DFT results

Crystal; System; Functional; Remark; Result
F-decorated Ge dangling bond with three Ge back-bonds near the nitrided GeO₂/Ge(001) interface; 0.9 Å into the Ge from interface 2; hybrid DFT (HSE06); one site in one model; "net spin moment (charge state -2) 0.00 μB; length of the F atom's shortest bond, to Ge (charge state -2) 1.830 Å; intrinsic atomic orbital (IAO) charge of the F atom (charge state -2) -0.58 e"
C on N's site with added H near the interface of Al2O3 on GaN(0001); 6.1 Å into the GaN from interface 2, the N face, (000-1), of GaN against Al2O3; hybrid DFT (HSE06); "one site in one model; the passivant doesn't stay bonded at the defect"; "net spin moment (charge state +1) 1 μB; largest Hirshfeld spin of one atom, on C (charge state +1) 0.43 μB"
Ga vacancy near the Al₂SiO₅/GaN(0001) interface; 4.1 Å into the GaN from interface 2, the N face, (000-1), of GaN against Al2SiO5, at a site bonded to 4 N; hybrid DFT (HSE06); one site in one model; "net spin moment (charge state 0) 3 μB; shortest distance across the vacancy, N-N (charge state 0) 3.38 Å; largest Hirshfeld spin of one atom, on N (charge state 0) 0.74 μB"
O vacancy with added NH near the interface of amorphous Al2O3 on ZnO(11-20); 0.5 Å into the amorphous Al2O3 from interface 1; hybrid DFT (HSE06); "one site in one model; its depth differs with its charge"; net spin moment (charge state +2) 0.00 μB
an O dangling bond (backed by one Si) with added H near the interface of SiO2 on Si(001) under 1.5% biaxial tension; 5.4 Å into the amorphous SiO2 from interface 1; hybrid DFT (HSE06); one site in one model; net spin moment (charge state 0) 0.00 μB
near-interface V_O–H defect in the m-HfO₂(001)/a-SiO₂ stack; 0.6 Å into the amorphous SiO2 from interface 1; hybrid DFT (HSE06); "one site in one model; the passivant doesn't stay bonded at the defect"; "net spin moment (charge state +3) 0.00 μB; length of the H atom's shortest bond, to O (charge state +3) 1.001 Å; intrinsic atomic orbital (IAO) charge of the H atom (charge state +3) 0.41 e"
near-interfacial C_i defect in the SiO₂-on-4H-SiC(11̄00) structure; 5.1 Å into the amorphous SiO2 from interface 2, bonded to 1 O + 1 Si at charge +2, bonded to 1 O + 2 Si at charge -2; hybrid DFT (HSE06); "one site in one model; its depth differs with its charge"; "net spin moment (charge state -2) 0.00 μB; length of the C atom's shortest bond, to O (charge state -2) 1.448 Å; intrinsic atomic orbital (IAO) charge of the C atom (charge state -2) -0.82 e"
a Si vacancy near the interface of pseudomorphic Si on Si0.75Ge0.25(001); 2.0 Å into the Si from interface 1, at a site bonded to 4 Si; hybrid DFT (HSE06); one site in one model; "net spin moment (charge state -1) 1 μB; shortest distance across the vacancy, Si-Si (charge state -1) 2.75 Å; largest Hirshfeld spin of one atom, on Si (charge state -1) 0.27 μB"
near-interface Si vacancy in Si₃N₄/Si(001); 2.5 Å into the Si from interface 1, at a site bonded to 4 Si; hybrid DFT (HSE06); "one site in one model; its rebonding leaves an atom further out short of a bond"; "net spin moment (charge state -2) 0.00 μB; shortest distance across the vacancy, Si-Si (charge state -2) 2.46 Å"
C_O with added F near the a-HfO₂/a-InGaZnO₄ interface; 6.1 Å into the amorphous InGaZnO4 from interface 1; hybrid DFT (HSE06); one site in one model; net spin moment (charge state +5) 0.00 μB
Ti on Ga's site with added H near the interface of amorphous Al2O3 on β-Ga2O3(-201); 2.3 Å into the β-Ga2O3 from interface 1; hybrid DFT (HSE06); "one site in one model; its depth differs with its charge"; "net spin moment (charge state -1) 1 μB; largest Hirshfeld spin of one atom, on Ti (charge state -1) 0.87 μB"
Ga replacing As near the interface between an Al₂O₃ overlayer and In₀.₅Ga₀.₅As(110); 9.1 Å into the In0.5Ga0.5As from interface 2, the lower (110) face of In0.5Ga0.5As against Al2O3, at a site bonded to 2 Ga + 2 In; hybrid DFT (HSE06); one site in one model; "net spin moment (charge state 0) 0.00 μB; length of the Ga atom's shortest bond, to Ga (charge state 0) 2.408 Å; intrinsic atomic orbital (IAO) charge of the Ga atom (charge state 0) -0.17 e"
N dangling bond (two Si back-bonds) carrying added H in the interface region of Si₃N₄ on polar GaN; 2.7 Å into the amorphous Si3N4 from interface 1, the Ga face, (0001), of GaN against Si3N4; hybrid DFT (HSE06); one site in one model; net spin moment (charge state 0) 0.00 μB
zirconium atom replacing sulfur in a free-standing 2H-MoS₂ monolayer; -; hybrid DFT (HSE06); such sites, shapes and spins missed their lab check; "net spin moment (charge +1) 1 μB; distance from the Zr atom to its nearest neighbour, S (charge +1) 2.63 Å; Bader charge of the Zr atom (charge +1) 1.48 e; net spin moment (charge 0) 0.0 μB; distance from the Zr atom to its nearest neighbour, Mo (charge 0) 2.71 Å; Bader charge of the Zr atom (charge 0) 1.41 e"
N_O near the a-HfO₂/a-InGa₃Zn₂O₈ interface; 6.4 Å into the amorphous InGa3Zn2O8 from interface 1, at a site bonded to 2 Ga + 1 In; hybrid DFT (HSE06); one site in one model; "net spin moment (charge state +1) 0.00 μB; length of the N atom's shortest bond, to O (charge state +1) 1.493 Å; intrinsic atomic orbital (IAO) charge of the N atom (charge state +1) -0.51 e"
an O vacancy near the interface of HfO2 on Ge(001); 4.4 Å into the amorphous HfO2 from interface 2, the lower (001) face of Ge against HfO2, at a site bonded to 3 Hf; hybrid DFT (HSE06); one site in one model; "net spin moment (charge state +2) 0.00 μB; shortest distance across the vacancy, Hf-Hf (charge state +2) 3.60 Å"
In vacancy near the heterointerface of In₀.₅Ga₀.₅As grown pseudomorphically on InP(001); 2.2 Å into the In0.5Ga0.5As from interface 1, at a site bonded to 4 As; hybrid DFT (HSE06); "one site in one model; the defect moves or rebonds away from this site"; "net spin moment (charge state +2) 1 μB; shortest distance across the vacancy, As-As (charge state +2) 2.48 Å; largest Hirshfeld spin of one atom, on In (charge state +2) 0.23 μB"
V_O + N near the interface of a-HfO₂ on a-In₃GaZn₂O₈; 6.4 Å into the amorphous In3GaZn2O8 from interface 1; hybrid DFT (HSE06); "one site in one model; the defect moves or rebonds away from this site; its depth differs with its charge"; "net spin moment (charge state +4) 1 μB; length of the N atom's shortest bond, to O (charge state +4) 1.304 Å; intrinsic atomic orbital (IAO) charge of the N atom (charge state +4) 0.03 e; largest Hirshfeld spin of one atom, on N (charge state +4) 0.56 μB"
C on O's site with added H near the interface of amorphous SiO2 on amorphous InGaZnO4; 2.2 Å into the amorphous InGaZnO4 from interface 2; hybrid DFT (HSE06); "one site in one model; the passivant doesn't stay bonded at the defect"; net spin moment (charge state +5) 0.00 μB
near-interface V_O, monoclinic ZrO₂(001) on amorphous SiO₂; 3.5 Å into the monoclinic ZrO2 from interface 2, at a site bonded to 3 Zr; hybrid DFT (HSE06); one site in one model; "net spin moment (charge state +1) 1 μB; shortest distance across the vacancy, Zr-Zr (charge state +1) 3.25 Å; largest Hirshfeld spin of one atom, on Zr (charge state +1) 0.31 μB"
single H atom on free-standing 1L h-BN with a 5-7-7-5 Stone–Wales defect; the relaxed defect's two sides differ, and one is called the upper, at its deepest site; HSE06-D3(BJ) on r2SCAN+rVV10 geometries; "bonds of the sheet break open; new bonds form within the sheet; the atom heals the defect"; "net spin moment 1 μB; computed gap between the filled and empty levels at Γ (in a periodic sheet of 72 atoms) 1.27 eV"
H interstitial near the amorphous HfO₂/monolayer WS₂ interface; 6.0 Å into the amorphous HfO2 from interface 1, bonded to 1 O at charge +1, bonded to 2 Hf at charge -1; HSE06+D3(BJ); one site in one model; "net spin moment (charge state 0) 1 μB; length of the H atom's shortest bond, to Hf (charge state 0) 2.319 Å; intrinsic atomic orbital (IAO) charge of the H atom (charge state 0) 0.02 e; largest Hirshfeld spin of one atom, on H (charge state 0) 0.42 μB"
O vacancy with added NH near the interface of amorphous SiO₂ on β-Ga₂O₃(2̄01); 1.0 Å into the β-Ga2O3 from interface 1; hybrid DFT (HSE06); "one site in one model; the passivant doesn't stay bonded at the defect"; "net spin moment (charge state +3) 1 μB; largest Hirshfeld spin of one atom, on N (charge state +3) 0.55 μB"
free-standing 2H-MoTe₂ monolayer with an Pt interstitial inside the layer; -; hybrid DFT (HSE06); "the spin is unsure; such sites, shapes and spins missed their lab check"; net spin moment (charge +2) 2 μB
interstitial O atom in the vicinity of the a-La₂O₃/a-SiO₂ interface; 4.8 Å into the amorphous SiO2 from interface 2, bonded to 1 O + 1 Si at charge 0, bonded to 2 Si at charge -2; hybrid DFT (HSE06); one site in one model; "net spin moment (charge state 0) 0.00 μB; length of the O atom's shortest bond, to O (charge state 0) 1.435 Å; intrinsic atomic orbital (IAO) charge of the O atom (charge state 0) -0.47 e"
V_O + N near the interface of a-Al₂O₃ on a-InGaZnO₄; 6.4 Å into the amorphous InGaZnO4 from interface 1; hybrid DFT (HSE06); "one site in one model; the passivant doesn't stay bonded at the defect; its depth differs with its charge"; "net spin moment (charge state +5) 0.00 μB; length of the N atom's shortest bond, to O (charge state +5) 1.230 Å; intrinsic atomic orbital (IAO) charge of the N atom (charge state +5) 0.35 e"
near-interfacial Si_i defect in a SiO₂/Si₃N₄ stack; 2.3 Å into the amorphous Si3N4 from interface 1, bonded to 2 N at charge +2, bonded to 1 N + 3 Si at charge -2; hybrid DFT (HSE06); one site in one model; "net spin moment (charge state 0) 0.00 μB; length of the Si atom's shortest bond, to N (charge state 0) 1.794 Å; intrinsic atomic orbital (IAO) charge of the Si atom (charge state 0) 0.47 e"
substitutional S on the O site near the interface of amorphous HfO₂ on monolayer MoS₂; 1.2 Å into the amorphous HfO2 from interface 1, at a site bonded to 3 Hf; HSE06+D3(BJ); one site in one model; "net spin moment (charge state +1) 1 μB; length of the S atom's shortest bond, to Hf (charge state +1) 2.577 Å; intrinsic atomic orbital (IAO) charge of the S atom (charge state +1) -0.37 e; largest Hirshfeld spin of one atom, on S (charge state +1) 0.56 μB"
V_O + N near the interface of a-HfO₂ on a-Al₂O₃; 0.1 Å into the amorphous Al2O3 from interface 1; hybrid DFT (HSE06); one site in one model; "net spin moment (charge state -1) 0.00 μB; length of the N atom's shortest bond, to Al (charge state -1) 1.875 Å; intrinsic atomic orbital (IAO) charge of the N atom (charge state -1) -1.04 e"
N_O with added H near the a-Al₂O₃/a-InGaZn₄O₇ interface; 0.3 Å into the amorphous Al2O3 from interface 1; hybrid DFT (HSE06); one site in one model; net spin moment (charge state +6) 0.00 μB
C_O with added H near the a-Al₂O₃/a-InGa₃Zn₂O₈ interface; 5.9 Å into the amorphous InGa3Zn2O8 from interface 1; hybrid DFT (HSE06); "one site in one model; the passivant doesn't stay bonded at the defect"; net spin moment (charge state +5) 0.00 μB
one Cl atom on free-standing graphene with a divacancy whose 4 rim atoms are replaced by N and O in turn; at the transition state for passing through; RPBE-D3(0) on r2SCAN+rVV10 geometries; bonds of the sheet break open; net spin moment 0.00 μB